{"formula": "cubic La3ZnO4", "sg": "P-43m, cubic", "xc": "MACE-MPA-0 (machine-learned potential)", "Debye characteristic temperature from elastic data [K]": 167.9}
{"formula": "tetragonal ordered Al0.5Ga0.5Sb", "sg": "P-4m2, tetragonal", "xc": "PBEsol", "Debye characteristic temperature from elastic data [K]": 267.2}
{"formula": "rhombohedral La4Hf2ZrO12", "sg": "R-3, rhombohedral", "xc": "MACE-MPA-0 (machine-learned potential)", "Debye characteristic temperature from elastic data [K]": 424.2}
{"formula": "tetragonal NiPdMn2", "sg": "I4/mmm, tetragonal", "xc": "PET-OMat-S (machine-learned potential)", "remark": "not the ground state", "Debye characteristic temperature from elastic data [K]": 323.4}
{"formula": "tetragonal ordered Al0.5In0.5P", "sg": "P-4m2, tetragonal", "xc": "PBEsol", "Debye characteristic temperature from elastic data [K]": 375.4}
{"formula": "orthorhombic BaSrHfTiO6", "sg": "Pmm2, orthorhombic", "xc": "MACE-MPA-0 (machine-learned potential)", "Debye characteristic temperature from elastic data [K]": 490.7}
{"formula": "CdMg3S2Se2", "sg": "Cmm2", "xc": "PET-OMat-S (machine-learned potential)", "Debye characteristic temperature from elastic data [K]": 256.8}
{"formula": "monoclinic LaScTaNbO8", "sg": "Cm, monoclinic", "xc": "SevenNet-l3i5 (machine-learned potential)", "Debye characteristic temperature from elastic data [K]": 366.3}
{"formula": "rhombohedral La2LiAg3", "sg": "R-3m, rhombohedral", "xc": "PET-OMAD-S (machine-learned potential)", "Debye characteristic temperature from elastic data [K]": 246.5}
{"formula": "Na4Br3Cl", "sg": "Pm-3m", "xc": "MACE-MPA-0 (machine-learned potential)", "Debye characteristic temperature from elastic data [K]": 228.4}
{"formula": "orthorhombic ordered In0.5Sc0.5N", "sg": "Pmmn, orthorhombic", "xc": "PET-MAD-S 1.6 (machine-learned potential)", "Debye characteristic temperature from elastic data [K]": 612.3}
{"formula": "cubic Ba4S3O", "sg": "Pm-3m, cubic", "xc": "MACE-MPA-0 (machine-learned potential)", "Debye characteristic temperature from elastic data [K]": 254.6}
{"formula": "monoclinic ordered Sn0.5Si4.5C", "sg": "Cm, monoclinic", "xc": "PET-OMAD-S (machine-learned potential)", "Debye characteristic temperature from elastic data [K]": 358.3}
{"formula": "rhombohedral sodium bismuthate(V)", "sg": "R-3c, rhombohedral", "xc": "PBEsol", "Debye characteristic temperature from elastic data [K]": 359.9}
{"formula": "InGa2Al2As5", "sg": "Cm", "xc": "PET-OMAD-S (machine-learned potential)", "Debye characteristic temperature from elastic data [K]": 303.8}
{"formula": "rhombohedral InAlGa2O6", "sg": "R3, rhombohedral", "xc": "PBEsol", "Debye characteristic temperature from elastic data [K]": 586.1}